First-principles data

Lanthanum substituting for hafnium neighboring tantalum substituting for hafnium in monoclinic hafnium oxide (charge +1, spin 1/2, about C1 symmetry, nucleus: Hf with 7 O at 2.03 to 2.28 Å, 3.89 Å from the atom with the most spin) was studied in DD-PBE0 on HSE06 geometries, where its net spin on the atom (in its Voronoi cell) equals 0.004 electrons.